Calculated properties

At the PBEsol ΔSCF on r2SCAN+rVV10 geometries level, a C atom (in C2H3O2; bonded to 3 H and C) of reacted acetic acid (split into C2H3O2 (on Zr) and H (on O)) on hydroxylated m-ZrO2(001) at a bridging OH coverage of 7.5 nm⁻² (areal coverage of 0.93 per square nanometer) (remark: not checked against measurements; other products may be lower) shows a C 1s core-level shift with respect to C bound to 3 H and another C in gaseous AcOH of -1.52 eV. At the PBEsol on r2SCAN geometries level, Bi substituting for W in amorphous W36Si14N50 (mean of the per-site values) (remark: not checked against measurements; a learned potential made the glass; only 1 site gave a value; sites were chosen for an easy hop of the host's atom) shows a binding energy to a neighboring W vacancy (positive = attractive) of 0.85 eV and a vacancy-hop activation energy relative to W self-diffusion (migration barrier difference minus binding energy) of -0.56 eV.